DFT results

| Compound | System | Functional | Remark | Result |
|---|---|---|---|---|
| m-Hf$_{0.5}$Zr$_{0.5}$O$_{2}$ (111) slab in vacuum (P21/c, 6 cation layers) | Hf and Zr in alternate planes, bare, doped with 1 Si for Hf per 49 Å² cell, dopants in the outermost cation layer | r2SCAN on r2SCAN+rVV10 geometries | not checked against measurements; includes a lasting rearrangement of the host | solution energy with α-cristobalite consumed and monoclinic HfO$_{2}$ released 0.369 eV per Si; vacuum-level offset of the doped film minus that of the undoped film (dopant-side face relative to the opposite face) 0.33 eV |
| a free-standing (010) film of 6 cation layers cut from polar orthorhombic (Pca21) ZrO2 | polar axis c, 2×1 cell, bare, doped with 1 Si for Zr per 54 Å² cell, dopants in the second cation layer | LDA on r2SCAN+rVV10 geometries | not checked against measurements | solution energy with α-cristobalite consumed and monoclinic ZrO$_{2}$ released 0.418 eV per Si; vacuum-level offset of the doped film minus that of the undoped film (dopant-side face relative to the opposite face) -0.28 eV |